{"compound": "CsClF6", "space_group": "R-3m", "system": "[11-20] axis strained uniaxially by +1%", "method": "LDA", "cell volume per atom [Å³/atom]": 16.0}
{"compound": "AuScCa2O6", "space_group": "Fm-3m", "method": "r²SCAN", "theoretical density [g/cm3]": 5.571, "nearest-neighbor distance averaged over all atoms [Å]": 2.125, "cell length a [Å]": 7.929, "average distance from the Ca site to its 12 nearest neighbors [Å]": 2.804}
{"compound": "Cu5W", "space_group": "P-62m", "system": "keeping the WRu5 lattice", "method": "r²SCAN", "bulk resistivity at room temperature [μΩ cm]": 45.8}
{"compound": "RbIF6", "space_group": "R-3", "method": "HSE", "computed minimum direct energy gap [eV]": 5.063}
{"compound": "Ga3Sc2La", "space_group": "P4/mmm", "system": "under biaxial strain of +1.6% in the (001) plane", "method": "rev-vdW-DF2", "average DOS within approximately ±0.2 eV of the Fermi level [states/eV per atom]": 0.533, "strain-induced change in total energy [meV/atom]": 2.947, "average in-plane stress (tensile positive) [GPa]": 1.483}
{"compound": "V6MoW3", "space_group": "Amm2", "method": "PET-OMAD-S (machine-learned potential)", "transverse sound velocity vt of the polycrystalline aggregate [km/s]": 1.970, "elastic Debye temperature θD [K]": 276.0}
{"compound": "GaAuNi2", "space_group": "Cmmm", "method": "LDA", "average DOS within approximately ±0.2 eV of the Fermi level [states/eV per atom]": 0.553, "average vF [10⁵ m/s]": 4.108}
{"compound": "RbLiTeBr6", "space_group": "P312", "system": "on the lattice of RbLiTeCl6", "method": "PBEsol+D3", "remark": "doubtful: it relaxed to a cell whose proportions differ from the given one's by over 8%", "computed energy band gap [eV]": 1.82}
{"compound": "wurtzite aluminium arsenide", "space_group": "P6_3mc", "system": "[0001] axis strained uniaxially by +2.4%", "method": "PET-MAD-S 1.6 (machine-learned potential)", "direction-averaged lattice contribution to the thermal conductivity at 300 K [W m-1 K-1]": 83.53, "κ_lat ⊥ c at 300 K [W m-1 K-1]": 82.95, "lattice thermal conductivity parallel to c (300 K) [W m-1 K-1]": 84.69, "average lattice thermal conductivity of the isotopically pure crystal at 300 K [W m-1 K-1]": 83.53, "experimental value": "unstrained AlAs (F-43m): thermal conductivity = 84 W/(m K) (bulk, approximate value), thermal conductivity = 0.8 W/(cm K), or 80 W/(m K) (300 K)"}
{"compound": "HfK2TeO6", "space_group": "Fm-3m", "method": "SevenNet-0 (machine-learned potential)", "ΔEf [eV atom⁻¹]": -2.12}
{"compound": "HfMoWO8", "space_group": "P3m1", "method": "r2SCAN+D3(BJ)", "electron band mass [m_0]": 0.94}
{"compound": "In2TeS4", "space_group": "I4/m", "method": "PET-OMAD-S (machine-learned potential)", "ΔEf [eV atom⁻¹]": -0.39}
{"compound": "Cs2NaLi3F6", "space_group": "C2", "method": "r²SCAN", "ΔEf [eV atom⁻¹]": -2.98}
{"compound": "Pd2CuMg", "space_group": "P4/mmm", "system": "keeping the MgPtPd2 lattice", "method": "GGA-PBEsol", "remark": "without LO-TO splitting", "highest phonon wavenumber at q = 0 (without LO–TO splitting) [cm⁻¹]": 259}
{"compound": "ScKS2", "space_group": "P-3m1", "method": "GGA-PBEsol", "static dielectric constant": 14.6}
{"compound": "Ca2Rh3Ni", "space_group": "R-3m", "system": "-1% uniaxial strain along [1-100]", "method": "PET-OMat-S (machine-learned potential)", "lowest zone-centre optic mode frequency (negative when imaginary) [cm⁻¹]": 101.1}
{"compound": "Sn2Si3Ge3", "space_group": "Pm", "method": "GFN1-xTB (tight binding)", "cell volume per atom [Å³/atom]": 25.3}
{"compound": "HfZrS2Se2", "space_group": "Cm", "system": "+3% uniaxial strain along [010]", "method": "PET-MAD-S 1.6+D3(BJ) (machine-learned potential)", "cell volume per atom [Å³/atom]": 24.3}
{"compound": "InMoHf2", "space_group": "P4/mmm", "method": "optB86b-vdW", "cell volume per atom [Å³/atom]": 19.7}
{"compound": "AlCdSbSe", "space_group": "R3m", "system": "-3% biaxial (0001) strain at constant perpendicular cell length", "method": "MS2", "strain-induced change in total energy [meV/atom]": 21.85, "average in-plane stress (tensile positive) [GPa]": -4.284}
{"compound": "Ba3Se2Te", "space_group": "P-3m1", "system": "keeping the Sr3Se2Te lattice", "method": "HSE", "computed energy band gap [eV]": 2.07}
{"compound": "GeSi3", "space_group": "I-42d", "system": "under uniaxial strain of +3% in the [100] direction, other dimensions fixed", "method": "r²SCAN", "computed minimum direct energy gap [eV]": 0.737}
{"compound": "Au2CuY", "space_group": "I4/mmm", "method": "GGA-PBEsol", "average DOS within approximately ±0.2 eV of the Fermi level [states/eV per atom]": 0.486, "average vF [10⁵ m/s]": 7.407, "free-carrier plasma energy averaged over all directions [eV]": 6.675, "ρ × λ (directional average) [10⁻¹⁶ Ω m²]": 9.080}
{"compound": "Ga2MoVHf2", "space_group": "P-4m2", "method": "WC", "average DOS within approximately ±0.4 eV of the Fermi level [states/eV per atom]": 0.661}